DFT results

Calculations on B substituting for C in TaMoCN (space group P-6m2) (12.5% B) with revTPSS yield a N(E) within ~0.4 eV of E_F of 0.443 states/eV per atom.

With PBE+D3(BJ), we obtain for Bi substituting for Mo (site 2 of 2) in NbMo3Se8 (space group No. 44) (1/6 substitution) (remark: doubtful: the average over energy may be far from the value at the Fermi level itself, and can even change the other way) a N(E) within ~0.4 eV of E_F of 0.317 states/eV per atom.

Calculations on As substituting for Ge in Fe3Ge (space group Pm-3m) (25% As) with LAK yield a N(E) within ~0.4 eV of E_F of 0.372 states/eV per atom, a near-E_F spin polarization of -6.63 %, a net magnetic moment of the simulation cell (spin only) of 32 μB and a largest on-site spin moment of 2.751 μB.

With TPSS, we obtain for a neutral native Hf interstitial in Hf4C3N (space group No. 221) (periodic cell with 32 atoms) a N(E) within ~0.4 eV of E_F of 0.245 states/eV per atom.

With LDA, we obtain for Ru2CoCuAl2 (space group No. 10) a N(E) within ~0.4 eV of E_F of 0.962 states/eV per atom, a near-E_F spin polarization of -21.35 % and a largest on-site spin moment of 0.989 μB.

Calculations on Bi substituting for Mo in ZrMoS4 (space group No. 187) (1/4 substitution) with LDA yield a N(E) within ~0.4 eV of E_F of 0.394 states/eV per atom.

With PBE, we obtain for Cd substituting for Tl (site 2 of 3) in Tl6Sb5Bi (space group P-4m2) (1 in 12) a N(E) within ~0.4 eV of E_F of 0.247 states/eV per atom.

Calculations on SnSi3C2Ge2 (space group No. 156) with GFN1-xTB (tight binding) yield a N(E) within ~0.4 eV of E_F of 0.130 states/eV per atom.

With r2SCAN+D3(BJ), we obtain for Li2Ca (space group No. 227) a N(E) within ~0.4 eV of E_F of 0.690 states/eV per atom.

With LDA, we obtain for Cu substituting for Mg in MgAg2 (space group No. 71) (1/9 substitution) a N(E) within ~0.4 eV of E_F of 0.279 states/eV per atom.

With PBE+D3(BJ), we obtain for Br substituting for Te (next to 3 W) in WVS2Te2 (space group No. 156) (25% Br-doped) a N(E) within ~0.4 eV of E_F of 0.537 states/eV per atom, a near-E_F spin polarization of -18.05 %, a net magnetic moment of the simulation cell (spin only) of 1.358 μB and a largest on-site spin moment of 0.625 μB.

With rev-vdW-DF2, we obtain for NbW3S5Se3 (space group No. 8) (remark: doubtful) a N(E) within ~0.4 eV of E_F of 0.255 states/eV per atom.

Calculations on KSnO3 (space group No. 99) with rSCAN (remark: doubtful) yield a N(E) within ~0.4 eV of E_F of 0.737 states/eV per atom.

Calculations on a neutral native N interstitial in ZrNbN2 (space group No. 187) (periodic cell with 36 atoms) with r²SCAN yield a N(E) within ~0.4 eV of E_F of 0.337 states/eV per atom.

Calculations on a neutral Ge-on-Sn antisite (next to 1 Ge and 3 Si) in Sn2GeSi7 (space group Cm) (30-atom cell) with AM05 yield a N(E) within ~0.4 eV of E_F of 0.080 states/eV per atom.

Calculations on Cu substituting for Mn in Mn2AgAl (space group P4/mmm) (25% Cu) with PBEsol (remark: not the ground state) yield a N(E) within ~0.4 eV of E_F of 0.713 states/eV per atom, a near-E_F spin polarization of -42.79 %, a net magnetic moment of the simulation cell (spin only) of 8.634 μB and a largest on-site spin moment of 3.122 μB.

With r²SCAN, we obtain for In on a lattice site in hcp Al (space group No. 194) (3.12% In-doped) a N(E) within ~0.4 eV of E_F of 0.375 states/eV per atom.

With PBEsol, we obtain for neutral Al on the Y site in YRu3AlSi (space group No. 187) (periodic cell with 36 atoms) a N(E) within ~0.4 eV of E_F of 0.879 states/eV per atom.

Calculations on NaMg4Sc (space group No. 216) with PBE yield a N(E) within ~0.4 eV of E_F of 0.733 states/eV per atom.

Calculations on Al substituting for Sn in ZrTi2SnTe8 (space group No. 10) (1/4 substitution) with r2SCAN+rVV10 yield a N(E) within ~0.4 eV of E_F of 0.405 states/eV per atom.

With LDA, we obtain for Ti3IrSi4 (space group Pm) a N(E) within ~0.4 eV of E_F of 0.551 states/eV per atom.

With r²SCAN, we obtain for a neutral Pd vacancy (site 2 of 2) in MnPd2 (space group No. 62) (periodic cell with 24 atoms) a N(E) within ~0.4 eV of E_F of 0.347 states/eV per atom, a net magnetic moment of the simulation cell (spin only) of 0.032 μB and a largest on-site spin moment of 4.194 μB.

With revPBE+D3(BJ), we obtain for Cd substituting for In (site 2 of 2) in In3AlSb3As (space group Pmmm) (16.7% Cd) a N(E) within ~0.4 eV of E_F of 0.479 states/eV per atom.

Calculations on GeSi3C3Sn (space group No. 156) with LDA yield a N(E) within ~0.4 eV of E_F of 0.136 states/eV per atom.

Calculations on Te substituting for As (4-fold site) in Zn4ZrP2As2 (space group No. 123) (25% Te-doped) with PBE yield a N(E) within ~0.4 eV of E_F of 0.192 states/eV per atom.

Calculations on SnSi3CGe3 (space group No. 160) with r²SCAN yield a N(E) within ~0.4 eV of E_F of 0.037 states/eV per atom.

Calculations on W substituting for Ti in TiCoNiAl (space group P4mm) (25% W) with r²SCAN yield a N(E) within ~0.4 eV of E_F of 0.745 states/eV per atom.

Calculations on Zr substituting for Hf in HfCrFe2 (space group No. 123) (25% Zr-doped) with PBE yield a N(E) within ~0.4 eV of E_F of 1.186 states/eV per atom.

With PBE, we obtain for Ga substituting for Si (next to 4 Ge) in SnGe7Si2 (space group No. 160) (16.7% Ga-doped) a N(E) within ~0.4 eV of E_F of 0.107 states/eV per atom.

With AM05, we obtain for PbGeCSi (space group No. 160) a N(E) within ~0.4 eV of E_F of 0.110 states/eV per atom.

With r²SCAN, we obtain for Bi substituting for Ge in Si3C2Ge (space group No. 4) (1/4 substitution) a N(E) within ~0.4 eV of E_F of 0.121 states/eV per atom.

With GFN1-xTB (tight binding), we obtain for Ti3SeS2 (space group No. 187) a N(E) within ~0.4 eV of E_F of 2.718 states/eV per atom.